At the r2SCAN+U level, Cr4OF11 [P1] shows a theoretical nonpolar reference bandgap of 0.45 eV.

At the HSE06 + SOC level, hole carriers in ZnInAsSe [R3m] shows a maximum S²σ/τ at 300 K for abs(S) ≥ 100 μV/K of 3.3 ×10¹⁰ W/(m K² s) and a maximum S²σ/τ at 600 K for abs(S) ≥ 100 μV/K of 15 ×10¹⁰ W/(m K² s).